Q: What does r2SCAN give for hexagonal zinc sulfide ZnS [No. 186] (wurtzite-type, stretched along [10-10] with transverse and shear stresses relaxed to zero) (remark: this method missed its lab check)?
A: The tensile σ_ideal (first true-stress peak) is 12.2 GPa and the ideal strength to Young's modulus ratio is 0.128.

Q: What does rev-vdW-DF2 give for hexagonal tungsten sulfide WS2 [No. 194] (2H structure, tensile strain applied along [10-10], other strain components free to relax) (remark: the same calculation in r2SCAN+rVV10 missed its lab check)?
A: The tensile σ_ideal (first true-stress peak) is 28.0 GPa.